Calculated properties

With mTASK, we obtain for Mg5TeSe4 in Immm (-1% equibiaxial strain in (100)) an electron band mass of 0.32 m₀.
With r²SCAN, we obtain for Sr2ScTaO6 in P4/mmm (lattice parameters set to Ba2ScTaO6 values) (remark: doubtful) an electron band mass of 0.48 m₀.
With r²SCAN, we obtain for Os2Sb2TeS in P-1 (uniaxial [010] strain of -3.6%) an electron band mass of 0.52 m₀.
Calculations on C6H2Al2Cl2O4 in P-1 with DFT-LDA yield an electron band mass of 1.48 m₀.